Simulation summary

According to r2SCAN+rVV10 with HSE06 band edges, cubic silicon (111) grown on trigonal praseodymium(III) oxide (0001), lattice match 2 (remark: 4f levels left out) has a valence offset (film less substrate) of 2.14 eV and a conduction offset (film less substrate) of -1.94 eV. In the lab, the interface of Si with Pr2O3 shows a valence band offset of 1.1 eV (Si's edge is the higher, film, XPS) and a conduction band offset of 1.1 eV (Pr2O3's edge is the higher).
At the r2SCAN+rVV10 with HSE06 band edges level, rhombohedral neodymium aluminate (10-14) grown on rhombohedral lanthanum aluminate (10-14), lattice match 2 (remark: 4f levels left out) shows a valence offset (film less substrate) of -0.211 eV and a conduction offset (film less substrate) of 0.222 eV.
According to r2SCAN+rVV10 with HSE06 band edges, Fm-3m BaSe(100) on P21 HfZrO4(001) [ferroelectric hafnia (100)] has a valence offset (film less substrate) of 2.63 eV and a conduction offset (film less substrate) of -0.424 eV.
At the r2SCAN+rVV10 with HSE06 band edges level, R-3m YOF(01-12) on I4/mmm Bi2O2Se(112), fit 4 shows a valence offset (film less substrate) of -2.55 eV and a conduction offset (film less substrate) of 3.16 eV.
At the r2SCAN+rVV10 with HSE06 band edges level, P4/nmm BiOCl(001) on Pnma La2TiO5(100) shows a valence offset (film less substrate) of -0.169 eV and a conduction offset (film less substrate) of -1.90 eV.
At the r2SCAN+rVV10 with HSE06 band edges level, tetragonal copper indium diselenide (103) grown on palmierite-type strontium orthovanadate (01-15) shows a valence offset (film less substrate) of 3.25 eV and a conduction offset (film less substrate) of -1.24 eV.
According to r2SCAN+rVV10 with HSE06 band edges, cubic barium stannate (100) grown on monoclinic lithium orthotantalate (001) has a valence offset (film less substrate) of 0.377 eV and a conduction offset (film less substrate) of -3.20 eV.
According to r2SCAN+rVV10 with HSE06 band edges, F-43m GaAs(110) on P-3m1 CaMg2As2(10-11) has a valence offset (film less substrate) of -0.0617 eV and a conduction offset (film less substrate) of -0.598 eV.